DFT-HSE06 predicts that an interstitial O<sub>2</sub> in amorphous InGaZnO_x (In:Ga:Zn = 4:1:1) (mean over sites beside voids) (remark: a learned potential made the glass; not checked against measurements, and a related check on crystals missed) has an effective correlation energy U_eff of 0.21 eV.